DFT results

formula	space group	theory	result
C12H6N2O4Pb	Pmn21	r²SCAN+rVV10 shifted to the HSE06 gap	refractive index at long wavelengths 1.97; electronic permittivity 3.87; refractive index at 589 nm 2.06; birefringence at long wavelengths 0.498; birefringence at 589 nm 0.617; Abbe number 14
Ba2YScTe5	#36	r²SCAN+rVV10 shifted to the HSE06 gap	refractive index at long wavelengths 2.72; electronic permittivity 7.38; refractive index at 589 nm 3.22; birefringence at long wavelengths 0.092; birefringence at 589 nm 0.172; onset of direct absorption at 1 per μm 2.16 eV